When a Cr$_{i}$ center in wurtzite beryllium oxide is calculated with DFT (r2SCAN) (remark: a lower state may be missing), the local magnetic moment on the Cr atom in charge state -3, within its PAW sphere is 2.64 μB and the local magnetic moment on the Cr atom in charge state -4, within its PAW sphere is 1.58 μB.
When a Cr$_{i}$ center in MgZnSe$_{2}$ [#115] (atomically ordered alloy) is calculated with r2SCAN+rVV10 (remark: a lower state may be missing), the local magnetic moment on the Cr atom in charge state +1, within its PAW sphere is 3.69 μB and the local magnetic moment on the Cr atom in charge state 0, within its PAW sphere is 3.45 μB.